According to DFT (r2SCAN), the 11 O atoms (those within 4 Å of the defect) at an O vacancy (charge +2; the missing O was bonded to 1 In and 2 Zn; nearest metals In at 2.4 Å, Zn at 2.4 Å, Zn at 2.7 Å, In at 3.6 Å and In at 3.7 Å) in amorphous In-Zn oxide (In:Zn = 5:1) (remark: not checked against measurements; a learned potential made the glass; without the cell's charged background, about 0.2 eV higher per unit of positive charge) has a mean O 1s ΔBE (initial state, same atoms, defective minus defect-free) of 0.25 eV.
According to DFT (r2SCAN), the 10 non-hydroxyl O atoms (those within 4 Å of the defect) at interstitial H (charge +1; as a hydroxyl; nearest metals Zn at 2.4 Å, In at 2.5 Å, Zn at 2.6 Å, In at 2.7 Å and Ga at 3.0 Å) in amorphous In-Ga-Zn oxide (In:Ga:Zn = 4:2:3) (remark: not checked against measurements; a learned potential made the glass; without the cell's charged background, about 0.2 eV higher per unit of positive charge) has a mean O 1s ΔBE (initial state, same atoms, defective minus defect-free) of 0.17 eV.
At the DFT (r2SCAN) level, the 13 O atoms (those within 4 Å of the defect) at an O vacancy holding one H (charge +1; as H on metal; the missing O was bonded to 4 In; nearest metals In at 1.9 Å, In at 2.2 Å, In at 2.5 Å, Zn at 2.9 Å and In at 2.9 Å) in amorphous In-Zn-O with In:Zn = 1:2 (remark: not checked against measurements; a learned potential made the glass; without the cell's charged background, about 0.2 eV higher per unit of positive charge) shows a mean O 1s ΔBE (initial state, same atoms, defective minus defect-free) of 0.08 eV.
At the DFT (r2SCAN) level, the 11 O atoms (those within 4 Å of the defect) at an O vacancy (charge +2; the missing O was bonded to 2 In and 2 Zn; nearest metals Zn at 1.8 Å, In at 2.3 Å, Zn at 2.9 Å, In at 2.9 Å and Zn at 3.2 Å) in a-In–Ga–Zn–O with cation ratio In:Ga:Zn = 2:1:2 (remark: not checked against measurements; a learned potential made the glass; without the cell's charged background, about 0.2 eV higher per unit of positive charge) shows a mean O 1s ΔBE (initial state, same atoms, defective minus defect-free) of 0.07 eV.
At the DFT (r2SCAN) level, the 18 non-hydroxyl O atoms (those within 4 Å of the defect) at an O vacancy holding two H (charge +2; as one H on metal and a hydroxyl; the missing O was bonded to 2 Ga and 1 Zn; nearest metals Ga at 1.8 Å, Ga at 1.9 Å, Zn at 2.1 Å, Ga at 2.5 Å and Ga at 3.7 Å) in a-In–Ga–Zn–O with cation ratio In:Ga:Zn = 2:1:1 (remark: not checked against measurements; a learned potential made the glass; without the cell's charged background, about 0.2 eV higher per unit of positive charge) shows a mean O 1s ΔBE (initial state, same atoms, defective minus defect-free) of 0.17 eV.
According to DFT (r2SCAN), the 11 non-hydroxyl O atoms (those within 4 Å of the defect) at interstitial H (charge -1; as a hydroxyl; nearest metals Ga at 2.5 Å, Ga at 2.7 Å, In at 2.7 Å, Zn at 2.7 Å and Ga at 2.8 Å) in amorphous InGaZnO₄ (a-InGaZnO₄) (remark: not checked against measurements; a learned potential made the glass; it may ionize in a larger cell; metals trap two of the electrons, and in HSE06 such forms are almost never as stable as charge +1; includes a lasting rearrangement of the glass; without the cell's charged background, about 0.2 eV higher per unit of positive charge) has a mean O 1s ΔBE (initial state, same atoms, defective minus defect-free) of 0.02 eV.
According to DFT (r2SCAN), the 11 O atoms (those within 4 Å of the defect) at an O vacancy holding one H (charge +1; as H on metal; the missing O was bonded to 3 In; nearest metals In at 2.0 Å, In at 2.2 Å, In at 2.5 Å, In at 3.2 Å and In at 3.7 Å) in amorphous In₂O₃ (a-In₂O₃) (remark: not checked against measurements; a learned potential made the glass; without the cell's charged background, about 0.2 eV higher per unit of positive charge) has a mean O 1s ΔBE (initial state, same atoms, defective minus defect-free) of 0.03 eV.
At the DFT (r2SCAN) level, the 11 O atoms (those within 4 Å of the defect) at an O vacancy (charge +2; the missing O was bonded to 2 Ga and 2 Zn; nearest metals Ga at 1.8 Å, Zn at 2.3 Å, Zn at 2.6 Å, Ga at 2.6 Å and Zn at 3.0 Å) in amorphous Ga-Zn-O with Ga:Zn = 2:1 (remark: not checked against measurements; a learned potential made the glass; includes a lasting rearrangement of the glass; without the cell's charged background, about 0.2 eV higher per unit of positive charge) shows a mean O 1s ΔBE (initial state, same atoms, defective minus defect-free) of 0.44 eV.